{"formula": "BeClI", "sg": "C2/m", "xc": "r²SCAN+rVV10", "net magnetic moment μ [μB per atom]": 0.00}